We ran rev-vdW-DF2 on the decomposition of NH3* to NH2* + H* over Mo(110) in the presence of coadsorbed cyclopentadienyl (Cp) at 1.7 nm⁻² (slab cell with a surface area of 1.75 nm²) and found that its N-H distance in the transition state (breaking bond) is 1.32 Å, its magnitude of the transition state's imaginary frequency (rigid slab) is 1279 cm-1, its net Bader charge on the adsorbate in the transition state is -0.34 e and its zero-point correction to the forward barrier is -0.18 eV.
We ran r2SCAN+rVV10 on wurtzite Al0.75Sc0.25N with 4.17% Lu on the cation sublattice (zero pressure, one Al34Sc12Lu2N48 SQS) and found that its volume per cation site is 22.88 Å³, its c/a ratio is 1.546 and its mean internal parameter u is 0.3922.
When the etch step (*Si)Si(OH)3 + H2O(g) → *SiH + Si(OH)4(g) (H2O breaking the last Si-Si back bond; once the site has reacted with 2 H2O) on Si(111), with one H on each top Si atom (1.15 nm² cell) is calculated with transition-state theory on HSE06-D3(BJ)//r2SCAN+rVV10 (remark: r2SCAN+rVV10 missed its lab check on barriers), the log10 of the rate of crossing the barrier in s⁻¹ (from the gas at 1 Torr, per free site, 25 °C) is -15.3, the log10 of the rate of crossing the barrier in s⁻¹ (from the gas at 1 Torr, per free site, 250 °C) is -8.2, the log10 of the rate of crossing the barrier in s⁻¹ (from the gas at 1 Torr, per free site, 600 °C) is -4.4, the log10 of the rate constant of crossing the barrier in s⁻¹ (from the adsorbed state, 25 °C) is -11.9, the log10 of the rate constant of crossing the barrier in s⁻¹ (from the adsorbed state, 250 °C) is -1.9 and the log10 of the rate constant of crossing the barrier in s⁻¹ (from the adsorbed state, 600 °C) is 3.3.
When a surface Ru atom (bonded to O and 9 Ru, and to O of the adsorbate; 1.1 Å below the adsorbate-free surface's top heavy atom; one of 2 alike) beside reacted N2O (split into N2 (on Ru) and O (on Ru)) on Ru(0001)-p(2×2)-O (θ = 1/4, hcp sites) (areal coverage of 0.99 per square nanometer) is calculated with r2SCAN+rVV10 (remark: other products may be lower), the bond length Ru-O is 2.03 Å, the shortest bond length Ru-Ru is 2.60 Å, the longest bond length Ru-Ru is 2.84 Å and the bond length Ru-O (to the adsorbate) is 2.01 Å.
We ran RPBE//rev-vdW-DF2 on CH2CHCHC adsorbed on Si-terminated ZrSi2(021) (axes c < a < b) (remark: the same calculation in rev-vdW-DF2 missed its lab check) and found that its formation energy (against CH4(g) and H2(g)) is 5.01 eV.
We ran HSE06 on r2SCAN geometries on an O atom (bonded to 2 In and 1 Ga; 3.26 Å from the defect) at an O vacancy (charge +2; the missing O was bonded to 2 In and 1 Zn; nearest metals In at 2.2 Å, Zn at 2.4 Å, In at 2.4 Å, In at 3.1 Å and Zn at 3.2 Å) in amorphous In-Ga-Zn-O (In:Ga:Zn = 2:1:1) (remark: such values missed their lab check; a learned potential made the glass) and found that its quadrupole coupling C_Q of ¹⁷O is 5.77 MHz.
We ran LAK on H_O in the TiN(001)–m-HfO2(010)–TiN(001) capacitor stack with 3.7 surplus O per nm² (at interface 1, 2.0 Å away from the last atomic plane of the electrode, bonded to 2×Hf and 1×Ti, 9.4×10¹³ cm⁻²) (remark: one site in one model; only its sign was checked against measurements) and found that its shift of the electron barrier (positive if the effective work function rises) is -0.05 eV.
We ran DD-r2SCAN on a nickel atom occupying a hafnium lattice site in m-HfO2 (lowest-energy configuration for each charge state) (remark: the spin is unsure; the supercell may bias an open shell's anisotropy; not checked against measurements) and found that its slope of the formation energy with tensile biaxial strain in the (001) plane (charge -1, Fermi level at the valence band top) is 75 meV/% and its slope of the formation energy with tensile strain under uniaxial stress along [100] (charge -1, Fermi level at the valence band top) is -34 meV/%.
When interstitial silicon in ordered In0.125Al0.875N (Cm, monoclinic) (ordered alloy, chemical potentials referenced to the elemental phases) is calculated with HSE06 hybrid DFT (remark: a lower state may be missing; the guest may have taken a host atom's site; not converged with the cell's size; not checked against measurements), the formation energy with Fermi level in mid gap is 5.00 eV, the most stable charge with Fermi level in mid gap is 4 e and the formation energy with Fermi level at valence band top (charge +4) is -4.10 eV.
We ran B2GP-PLYP-D3(BJ)//ωB97X-D3(BJ) on the gas-phase DEA reaction CoBr(CO)3 + e⁻ → Co(CO)3⁻ + Br (remark: not checked against measurements; the double hybrid and the other functionals disagree; a ground state's spin is unsure) and found that its thermochemical threshold energy at 0 K is -1.73 eV.
When a zero-bias junction of w-Al0.67Sc0.33N(0001) with N-terminated NbN(111) on both sides (8 cation layers thick, ordered alloy with minority cations in zigzag chains, rock-salt NbN strained to match the film, abrupt interfaces, single domain) is calculated with PBEsol with a finer k-mesh on r2SCAN+rVV10 geometries (remark: the same calculation in r2SCAN+rVV10 missed its lab check; the electrode is strained by up to 5.0%; an electrode reconstructed; includes any change in the interface's bonding), the change in the electron barrier on polarization switching (pointing away from the electrode minus toward it) is 0.11 eV.
We ran HSE06 on r2SCAN+rVV10 geometries on the 4-cation-layer free-standing (100) slab of NaCl-type ZnO (Fm-3m) (without adsorbed species) (remark: this method missed its lab check; the k-mesh can miss a band edge) and found that its ionisation energy (from the bulk band edge, mean of both faces) is 5.94 eV.